DFT results

Crystal & Case & Functional & Remark & Result \\
\hline
COOH adsorbed on Mo(321) precovered with 2.4 (Cp) per nm² & 1.67 nm² cell & RPBE//rev-vdW-DF2 & the same calculation in rev-vdW-DF2 missed its lab check on clean surfaces; the layer has a lower arrangement that the search missed & formation energy relative to H2O(g), CH4(g) and H2(g) 1.84 eV \\
CHC(O)CHCC_ads on rhodium (100) & - & rev-vdW-DF2 & this method missed its lab check & formation energy relative to CH4(g), H2O(g) and H2(g) 5.76 eV \\
V_C near the SiO2/4H-SiC(1-100) interface & 0.2 Å into the 4H-SiC from interface 2, at a site bonded to 1 O + 3 Si, Fermi level at the VBM of 4H-SiC, against graphite & HSE06 hybrid DFT & one site in one model; the defect moves or rebonds away from this site; includes a wider rearrangement of the stack; not checked against measurements & formation energy for a defect charge of +1 -2.40 eV; formation energy for a defect charge of 0 -2.31 eV; formation energy for a defect charge of -1 1.75 eV; formation energy for a defect charge of -2 5.38 eV \\
near-interface H_i at the GaN(1-100)/SiO2 interface & 2.1 Å into the amorphous SiO2 from interface 1, bonded to 1 O at charge +1, bonded to 1 Ga at charge -1, Fermi level at the VBM of GaN, against H2 molecules & HSE06 hybrid DFT & one site in one model; not checked against measurements & formation energy for a defect charge of +1 -2.39 eV \\